Calculated properties

DFT-r2SCAN gives Mg3Pt4In4 in Immm an average QTAIM atomic volume of Mg of 6.0 Å³, an average QTAIM atomic volume of Pt of 27.7 Å³ and an average QTAIM atomic volume of In of 19.6 Å³.

DFT-r2SCAN predicts that silver palladium selenide (AgPd6Se8) in R-3 has an average QTAIM atomic volume of Ag of 21.6 Å³, an average QTAIM atomic volume of Pd of 16.3 Å³ and an average QTAIM atomic volume of Se of 24.3 Å³.

DFT-r2SCAN predicts that the Sr-Ag-In-Al compound Sr2Ag4In3Al in P-4m2 has an average QTAIM atomic volume of Sr of 20.8 Å³, an average QTAIM atomic volume of Ag of 26.7 Å³, an average QTAIM atomic volume of In of 26.1 Å³ and an average QTAIM atomic volume of Al of 18.4 Å³.

r²SCAN+rVV10 predicts that C11H14N2O in C2/c has an average QTAIM atomic volume of C of 8.6 Å³, an average QTAIM atomic volume of H of 6.3 Å³, an average QTAIM atomic volume of O of 17.4 Å³ and an average QTAIM atomic volume of N of 22.7 Å³.

DFT-r2SCAN gives the Y-Zr-Ru-Ir compound YZrRuIr in F-43m an average QTAIM atomic volume of Y of 13.0 Å³, an average QTAIM atomic volume of Zr of 13.5 Å³, an average QTAIM atomic volume of Ru of 22.0 Å³ and an average QTAIM atomic volume of Ir of 25.6 Å³.

DFT-r2SCAN predicts that potassium lutetium iridium oxide (K2LuIrO6) in Fm-3m has an average QTAIM atomic volume of K of 16.6 Å³, an average QTAIM atomic volume of Lu of 11.6 Å³, an average QTAIM atomic volume of Ir of 9.9 Å³ and an average QTAIM atomic volume of O of 13.4 Å³.

r²SCAN+rVV10 predicts that cesium indium chloride (CsInCl4) in I41/a has an average QTAIM atomic volume of Cs of 37.4 Å³, an average QTAIM atomic volume of In of 16.5 Å³ and an average QTAIM atomic volume of Cl of 35.5 Å³.

DFT-r2SCAN predicts that lithium strontium copper nitride (LiSr2CuN2) in P42/mnm has an average QTAIM atomic volume of Li of 4.0 Å³, an average QTAIM atomic volume of Sr of 19.2 Å³, an average QTAIM atomic volume of Cu of 22.3 Å³ and an average QTAIM atomic volume of N of 20.5 Å³.

DFT-r2SCAN predicts that the Ta-W-Al compound Ta6W5Al in Immm has an average QTAIM atomic volume of Ta of 15.3 Å³, an average QTAIM atomic volume of W of 19.5 Å³ and an average QTAIM atomic volume of Al of 12.6 Å³.

DFT-r2SCAN gives MgFeIn4 in Pmma an average QTAIM atomic volume of Mg of 9.5 Å³, an average QTAIM atomic volume of Fe of 17.4 Å³ and an average QTAIM atomic volume of In of 26.4 Å³.

r²SCAN+rVV10 predicts that copper molybdenum telluride (CuMo6Te6) in C2/m has an average QTAIM atomic volume of Cu of 14.5 Å³, an average QTAIM atomic volume of Mo of 15.2 Å³ and an average QTAIM atomic volume of Te of 35.5 Å³.

DFT-r2SCAN gives the Ti-Pt-Cu compound Ti2PtCu in P21/m an average QTAIM atomic volume of Ti of 10.5 Å³, an average QTAIM atomic volume of Pt of 23.6 Å³ and an average QTAIM atomic volume of Cu of 14.8 Å³.

DFT-r2SCAN gives the In-Sn compound In2Sn in C2/m an average QTAIM atomic volume of In of 26.5 Å³ and an average QTAIM atomic volume of Sn of 29.0 Å³.

r²SCAN+rVV10 predicts that C10H14Cl4 in P21 has an average QTAIM atomic volume of C of 8.4 Å³, an average QTAIM atomic volume of H of 6.3 Å³ and an average QTAIM atomic volume of Cl of 29.4 Å³.

DFT-r2SCAN gives barium copper arsenide (BaCu2As2) in P4/nmm an average QTAIM atomic volume of Ba of 24.0 Å³, an average QTAIM atomic volume of Cu of 14.5 Å³ and an average QTAIM atomic volume of As of 23.3 Å³.

DFT-r2SCAN gives CaPd4Zn2In in R-3m an average QTAIM atomic volume of Ca of 11.4 Å³, an average QTAIM atomic volume of Pd of 19.4 Å³, an average QTAIM atomic volume of Zn of 13.8 Å³ and an average QTAIM atomic volume of In of 15.2 Å³.

DFT-r2SCAN gives nickel gallium antimonide (Ni8Ga2Sb) in C2/m an average QTAIM atomic volume of Ni of 11.3 Å³, an average QTAIM atomic volume of Ga of 11.4 Å³ and an average QTAIM atomic volume of Sb of 16.2 Å³.

r²SCAN+rVV10 gives pentahydrite (MgSO4·5H2O) an average QTAIM atomic volume of Mg of 4.6 Å³, an average QTAIM atomic volume of H of 1.7 Å³, an average QTAIM atomic volume of S of 3.5 Å³ and an average QTAIM atomic volume of O of 16.6 Å³.

r²SCAN+rVV10 predicts that C6H9NO5S in P21 has an average QTAIM atomic volume of C of 10.5 Å³, an average QTAIM atomic volume of H of 4.0 Å³, an average QTAIM atomic volume of O of 16.4 Å³, an average QTAIM atomic volume of N of 12.3 Å³ and an average QTAIM atomic volume of S of 3.6 Å³.

r²SCAN+rVV10 gives C8H20F6N4O6PRh2 in P-1 an average QTAIM atomic volume of F of 14.7 Å³.

DFT-r2SCAN gives the Fe-Zn compound FeZn2 in Cmcm an average QTAIM atomic volume of Fe of 12.4 Å³ and an average QTAIM atomic volume of Zn of 13.4 Å³.

DFT-r2SCAN gives Sr2AuIn7 in P-4m2 an average QTAIM atomic volume of Sr of 22.1 Å³, an average QTAIM atomic volume of Au of 30.5 Å³ and an average QTAIM atomic volume of In of 29.0 Å³.

DFT-r2SCAN gives iron cobalt silicide (Fe2Co5Si) in Pbam an average QTAIM atomic volume of Fe of 10.2 Å³, an average QTAIM atomic volume of Co of 11.2 Å³ and an average QTAIM atomic volume of Si of 11.4 Å³.

r²SCAN+rVV10 predicts that Ga2Te2Se in Cc has an average QTAIM atomic volume of Ga of 16.9 Å³, an average QTAIM atomic volume of Te of 38.8 Å³ and an average QTAIM atomic volume of Se of 32.3 Å³.

r²SCAN+rVV10 gives Ac4Bi2N2S in C2/m an average QTAIM atomic volume of Bi of 49.9 Å³, an average QTAIM atomic volume of Ac of 27.1 Å³, an average QTAIM atomic volume of N of 18.7 Å³ and an average QTAIM atomic volume of S of 27.5 Å³.

DFT-r2SCAN predicts that antiperovskite Co3CuN has an average QTAIM atomic volume of Co of 10.4 Å³, an average QTAIM atomic volume of Cu of 12.6 Å³ and an average QTAIM atomic volume of N of 7.8 Å³.

DFT-r2SCAN gives Ti3Zn4 in R-3 an average QTAIM atomic volume of Ti of 12.0 Å³ and an average QTAIM atomic volume of Zn of 17.4 Å³.

DFT-r2SCAN predicts that SrSiP2 in I-42d has an average QTAIM atomic volume of Sr of 19.7 Å³, an average QTAIM atomic volume of Si of 9.2 Å³ and an average QTAIM atomic volume of P of 31.6 Å³.

DFT-r2SCAN gives Ag3IrF6 in P21/c an average QTAIM atomic volume of Ag of 18.4 Å³, an average QTAIM atomic volume of Ir of 13.7 Å³ and an average QTAIM atomic volume of F of 12.3 Å³.

DFT-r2SCAN gives silver indium fluoride (Ag3InF6) in R-3c an average QTAIM atomic volume of Ag of 20.9 Å³, an average QTAIM atomic volume of In of 11.1 Å³ and an average QTAIM atomic volume of F of 13.9 Å³.

r²SCAN+rVV10 gives Ag2HgSiTeSe3 in Cm an average QTAIM atomic volume of Ag of 23.1 Å³, an average QTAIM atomic volume of Hg of 27.4 Å³, an average QTAIM atomic volume of Si of 10.6 Å³, an average QTAIM atomic volume of Te of 35.9 Å³ and an average QTAIM atomic volume of Se of 30.3 Å³.

DFT-r2SCAN predicts that Zr5CuBi3 in P63/mcm has an average QTAIM atomic volume of Zr of 17.1 Å³, an average QTAIM atomic volume of Cu of 19.2 Å³ and an average QTAIM atomic volume of Bi of 30.8 Å³.